{"compound": "α-cristobalite SiO₂(101) (Si-H coverage 4.9 nm⁻²)", "system": "reaction MoOCl4 → MoOCl4* (with its Mo=O added across a bond of the surface's Si, which opens), 1.63 nm² supercell, gas pressure 10 Pa", "method": "transition-state theory on optB88-vdW//r²SCAN+rVV10", "remark": "r2SCAN+rVV10 missed its lab check on sticking probabilities; with estimated vibrations", "log10 of the first-order rate constant for reaction of the adsorbed species, in s⁻¹, at 250 °C": -2.6}
{"compound": "zinc-blende SiGe", "space_group": "F-43m", "system": "Cu on Si's site, an ordered alloy, charge 0, spin 1/2, about Cs symmetry, nucleus: Si with 4 Ge at 2.40 Å, 6.07 Å from the atom with the most spin", "method": "DFT-HSE06", "remark": "not the lowest state that a search found; not HSE06's ground state; probably depends on the cell's size; a mean over unlike nuclei or directions; sensitive to the k-mesh; the isotropic part lacks core polarization", "isotropic HFCC of ²⁹Si [MHz]": -5.61, "anisotropic part b of the silicon-29 hyperfine interaction (where A∥ = a + 2b) [MHz]": -2.13}
{"compound": "oxidative-addition pathway from Rh(acac)(CO) + CH₃OH to RhH(CH₃O)(acac)(CO) in the gas phase", "system": "acac: acetylacetonate", "method": "ωB97X-D3(BJ)", "entropy of activation at 298 K and 1 bar (singlet pathway, from separated reactants) [J/(mol K)]": -173.7, "zero-point energy of the singlet transition state relative to the separated reactants [kJ mol⁻¹]": -5.2}
{"compound": "reaction Al(N(CH3)2)(Cp)* → Al(Cp)* + N(CH3)2* on Al-terminated Al3Ta(110)", "method": "RPBE//rev-vdW-DF2", "remark": "this method puts whole depositions too far uphill", "energy of reaction with all species adsorbed separately [eV]": 0.31}
{"compound": "silicon-doped Hf₀.₅Zr₀.₅O₂ in the polar Pca2_1 phase, Si on 6.25% of cation sites", "system": "(111) film, -2% epitaxial strain, one Hf₁₅Zr₁₅Si₂O₆₄ SQS supercell", "method": "DFT-r2SCAN", "remark": "not checked against measurements; linear only in small fields", "ε_r^S (static, mean)": 29.4, "static dielectric constant perpendicular to the film plane at constant strain": 33.3, "static dielectric constant along the long a axis at fixed strain": 19.4, "static dielectric tensor component ε_22 at constant strain": 29.8, "ε_33^S (static, polar axis c)": 38.9}
{"compound": "fluorine–chromium neutral-atom pair in isolation", "system": "lowest electronic state obtained, classical binary collision, repulsive part of the potential only, fluorine on chromium at rest, incident energy in the lab frame", "method": "scalar-relativistic r²SCAN", "remark": "not checked against measurements", "elastic stopping cross section at 137 eV [eV Å²]": 117, "elastic stopping cross section at 410 eV [eV Å²]": 199, "elastic stopping cross section at 1365 eV [eV Å²]": 331, "elastic stopping cross section at 4096 eV [eV Å²]": 427}
{"compound": "m-HfO₂", "system": "C incorporated on the O sublattice next to Mg incorporated on the Hf sublattice, charge -2, at a 3-fold site of O, C1 symmetry, atom: the defect's C, with 1 O and 3 Hf as neighbours", "method": "HSE06 at r²SCAN's lattice", "ω_E (stiffest axis, all other atoms clamped) [cm⁻¹]": 767}
{"compound": "PH₃/β-Mo₂N(001) (mixed Mo/N termination)", "method": "rev-vdW-DF2", "ΔZPVE on adsorption [eV]": 0.08, "adsorbate net charge from Bader charge analysis [e]": 0.00, "adsorption-induced work function shift Δφ for a surface area of 1.08 nm² per adsorbate [eV]": -0.38, "highest harmonic vibrational frequency of the adsorbate [cm⁻¹]": 2326}
{"compound": "In₃AlAs₄", "space_group": "P4̄3m, #215", "system": "C in an interstitial position, ordered phase of the alloy", "method": "DD-RSH-CAM", "remark": "a lower state may be missing; this method missed its lab check on levels", "0–0 transition energy for hole capture starting from charge state 0 [eV]": 0.82, "relaxation energy E_rel (hole capture, initial charge 0) [eV]": 0.59}
{"compound": "InGaZnO₄", "space_group": "P2/m, #10", "system": "N in an interstitial position, Ga and Zn ordered in rows, charge +2, spin 1/2, about Cs symmetry, nucleus: N with 2 O at 1.33 to 1.36 Å and 1 In at 2.20 Å, part of the defect and with the most spin", "method": "r²SCAN on HSE06 geometries", "remark": "in a test radical the isotropic part was over 25% off the all-electron value", "¹⁴N isotropic hyperfine coupling constant [MHz]": 63.1, "¹⁴N anisotropic hyperfine constant b (A∥ = a + 2b) [MHz]": 42.4}
{"compound": "MFM capacitor at 0 V (ferroelectric: tetragonal P4mm BaTiO₃ (001), both electrodes: Ir (001))", "system": "17 cation planes thick, ending in TiO2, fcc Ir strained to fit the film, abrupt single-domain model, planes counted from the interface that the polarization points away from", "method": "r²SCAN+rVV10", "remark": "not checked against measurements", "layer-resolved density of states at E_F for cation layer 7 [per eV per cation]": 0.0033, "layer-resolved density of states at E_F for cation layer 8 [per eV per cation]": 0.00012, "layer-resolved density of states at E_F for cation layer 9 [per eV per cation]": 0.015, "layer-resolved density of states at E_F for cation layer 10 [per eV per cation]": 0.00049, "layer-resolved density of states at E_F for cation layer 11 [per eV per cation]": 0.062, "layer-resolved density of states at E_F for cation layer 12 [per eV per cation]": 0.0015}
{"compound": "an O vacancy with added H near the interface of amorphous Al2O3 on amorphous InGaZnO4", "system": "0.2 Å into the amorphous InGaZnO4 from interface 1", "method": "DFT-HSE06", "remark": "one site in one model", "net spin moment, q = +1 [μB]": 0.00, "distance from the H atom to its nearest bonded neighbor, Ga, in the +1 charge state [Å]": 1.6, "net atomic charge on the H atom from IAO population analysis, charge state +1 [e]": -0.28}